First-principles data

With PBEsol, we obtain for Ba$_{2}$Sc$_{2}$S$_{5}$ (space group Ima2, no. 46) a computed band gap of 1.39 eV. With OFR2, we obtain for V$_{2}$Pd$_{3}$ (space group I4/mmm, no. 139) (-1.5% uniaxial strain along [110]) a computed band gap of 0.00 eV. Calculations on PtCuNi (space group P3m1, no. 156) with N12 yield a computed band gap of 0.00 eV. With HSE06, we obtain for Cd$_{2}$Zn$_{4}$SeTe$_{5}$ (space group P3m1, no. 156) a computed band gap of 1.20 eV. With PBEsol, we obtain for ordered Nb$_{0.5}$Ta$_{0.5}$Ir$_{3}$ (space group P-6m2, no. 187) a computed band gap of 0.00 eV. Calculations on Au$_{3}$POSe$_{3}$ (space group Cm, no. 8) with r2SCAN yield a computed band gap of 0.00 eV. Calculations on Mg$_{4}$Sn$_{3}$ (space group Immm, no. 71) with HISS yield a computed band gap of 0.00 eV. Calculations on MgBeZn$_{2}$S$_{4}$ (space group I-42m, no. 121) with r2SCAN yield a computed band gap of 3.59 eV.